DFT results

compound & case & functional & remark & QCC C_Q for Zn-67 [MHz] \\
\hline
a-InGaZnO$_4$ (cooling rate 3 K/ps) & Zn atom (bonded to 4 O; 3.85 Å from the defect) at an O vacancy holding one H (charge +1; as H on metal; the missing O was bonded to 2 In and 1 Ga; nearest metals Ga at 1.8 Å, In at 2.0 Å, In at 2.4 Å, Zn at 3.2 Å and Zn at 3.3 Å) & LAK on r²SCAN geometries & such values missed their lab check; a learned potential made the glass & -9.8 \\